First-principles data

| Crystal | Symmetry | Method | Result |
|---|---|---|---|
| tetragonal LaCuAs2 | I4/mmm | DFT (r2SCAN) | lightness (L*) 70; CIELAB a* (+ red, − green) 2; b* -2; metric chroma C*_ab 3 |
| BaAuGe2 | Cmcm | DFT (r2SCAN) | interband contribution to ε_2 at 3 eV 11; interband contribution to ε_2 at 5 eV 6.1 |
| rhombohedral Li6CrF12 | R-3 | DFT (r2SCAN) | formation energy per atom -2.7 eV atom⁻¹ |
| monoclinic La2YHfP4 | P2/m | DFT (r2SCAN) | average atomic basin volume of lanthanum from Bader analysis 21.7 Å3; average atomic basin volume of yttrium from Bader analysis 14.9 Å3; average atomic basin volume of hafnium from Bader analysis 14.5 Å3; average atomic basin volume of phosphorus from Bader analysis 29.0 Å3 |
| orthorhombic NiRh6Pt5 | Immm | DFT (r2SCAN) | D(E_F) with spin-orbit interaction 1.34 per eV per atom; cohesive energy with SOC 5.18 eV atom⁻¹ |
| orthorhombic VMoPt4 | Pmmm | r2SCAN with spin–orbit coupling | orbital moment of V for c-axis magnetisation 0.068 μ_B; vanadium orbital moment m_orb for S ∥ a -0.006 μ_B |
| MoRh5Pt2 | Pbam | DFT (r2SCAN) | formation energy per atom -0.2 eV atom⁻¹ |
| triclinic Sr3Al4O9 | P-1 | hybrid DFT (HSE06) | theoretical band gap 5.6 eV |
| Ni2PdSn4 | R-3m | DFT (r2SCAN) | unscreened plasma energy of the conduction electrons 6.24 eV; lowest principal unscreened plasma frequency 4.26 eV; lowest plasmon excitation energy 14.78 eV; solar absorptance of an opaque sample 36 %; luminous transmittance of a 10 nm thick film 19 %; spectral width of the hyperbolic regime 0.00 eV |
| rhombohedral CuPO3 | R-3 | DFT (r2SCAN) | avg. Bader charge (Cu) 0.71 e; avg. Bader charge (P) 3.89 e; avg. Bader charge (O) -1.53 e |
| orthorhombic Sc2RhPd5 | Pbam | DFT (r2SCAN) | interband contribution to ε_2 at 0.5 eV 47; interband contribution to ε_2 at 0.75 eV 35; interband contribution to ε_2 at 1 eV 17; interband contribution to ε_2 at 1.25 eV 14; interband contribution to ε_2 at 1.5 eV 18; interband contribution to ε_2 at 2 eV 19 |
| Hf2Co21B6 | Fm-3m | r2SCAN with spin–orbit coupling | spin magnetization 1.10 T |